DFT results

At the Boltzmann equation in PET-OMat, on a structure that the potential relaxed and DFT didn't level, Ag₂FeSnSe₄ (I4̄2m, #121) (temperature: 300) (remark: without scattering by spins) shows a bb component of the lattice thermal conductivity tensor at room temperature (BTE with MLIP force constants) of 1.46 W m⁻¹ K⁻¹ and a c-axis lattice thermal conductivity at room temperature from the Boltzmann transport equation with a machine-learned potential of 1.15 W m⁻¹ K⁻¹.
At the Boltzmann equation in PET-OMat, on a structure that the potential relaxed and DFT didn't level, TlCrAsO₆ (C2, #5) (temperature: 300) (remark: without scattering by spins) shows a bb component of the lattice thermal conductivity tensor at room temperature (BTE with MLIP force constants) of 4.45 W m⁻¹ K⁻¹ and a c-axis lattice thermal conductivity at room temperature from the Boltzmann transport equation with a machine-learned potential of 3.26 W m⁻¹ K⁻¹.
At the Boltzmann equation in PET-OMat, on a structure that the potential relaxed and DFT didn't level, Ac₅Pd₂O₁₂ (C2/m, #12) (temperature: 300) (remark: without scattering by electrons or spins) shows a bb component of the lattice thermal conductivity tensor at room temperature (BTE with MLIP force constants) of 8.55 W m⁻¹ K⁻¹ and a c-axis lattice thermal conductivity at room temperature from the Boltzmann transport equation with a machine-learned potential of 4.19 W m⁻¹ K⁻¹.
At the Boltzmann equation in PET-OMat, on a structure that the potential relaxed and DFT didn't level, BaMnTeO₆ (P312, #149) (temperature: 300) (remark: without scattering by spins) shows a bb component of the lattice thermal conductivity tensor at room temperature (BTE with MLIP force constants) of 6.27 W m⁻¹ K⁻¹ and a c-axis lattice thermal conductivity at room temperature from the Boltzmann transport equation with a machine-learned potential of 3.64 W m⁻¹ K⁻¹.
According to Boltzmann equation in PET-MAD, on a structure that the potential relaxed and DFT didn't, Ba₃Ta₂O₇ (I4/mmm, #139) (temperature: 300) (remark: without scattering by electrons; metallic, and in good metals electrons carry most of the heat; the lattice part leaves out scattering by electrons, so may be too high) has a bb component of the lattice thermal conductivity tensor at room temperature (BTE with MLIP force constants) of 8.24 W m⁻¹ K⁻¹ and a c-axis lattice thermal conductivity at room temperature from the Boltzmann transport equation with a machine-learned potential of 4.12 W m⁻¹ K⁻¹.
At the Boltzmann equation in PET-OMat, on a structure that the potential relaxed and DFT didn't level, CaV₃O₈ (P2₁/m, #11) (temperature: 300, grain: 50) (remark: without scattering by spins) shows a bb component of the lattice thermal conductivity tensor at room temperature (BTE with MLIP force constants) of 4.05 W m⁻¹ K⁻¹, a c-axis lattice thermal conductivity at room temperature from the Boltzmann transport equation with a machine-learned potential of 2.05 W m⁻¹ K⁻¹ and a mean phonon thermal conductivity κph at room temperature and 50 nm grain size from the Boltzmann transport equation with a machine-learned interatomic potential of 2.09 W m⁻¹ K⁻¹.
According to Boltzmann equation in PET-OMat, on a structure that the potential relaxed and DFT didn't, EuGd₂Te₄ (P2/m, #10) (temperature: 300) (remark: without scattering by electrons or spins) has a bb component of the lattice thermal conductivity tensor at room temperature (BTE with MLIP force constants) of 2.83 W m⁻¹ K⁻¹ and a c-axis lattice thermal conductivity at room temperature from the Boltzmann transport equation with a machine-learned potential of 2.06 W m⁻¹ K⁻¹.
According to Boltzmann equation in PET-OMat, on a structure that the potential relaxed and DFT didn't, monoclinic vanadium trioxide (temperature: 300) (remark: without scattering by spins) has a bb component of the lattice thermal conductivity tensor at room temperature (BTE with MLIP force constants) of 15.38 W m⁻¹ K⁻¹ and a c-axis lattice thermal conductivity at room temperature from the Boltzmann transport equation with a machine-learned potential of 18.40 W m⁻¹ K⁻¹.